First-principles data

Calculations on Cu at the Σ3 (111)[1-10] symmetric tilt grain boundary in bcc Mo (substituting for Mo, 5.82 solute atoms per nm²) with LAK + Landauer transport (remark: the same calculation in r2SCAN missed its lab check on pure metals' clean boundaries; may not be converged) yield a ΔγGB (specific resistance change from the clean GB) of -0.159 fΩ m², an AR of 0.648 fΩ m², a mean electron reflection probability of 43.0 % and a ballistic Landauer conductance per unit area of 0.6627 ×10¹⁵ S/m².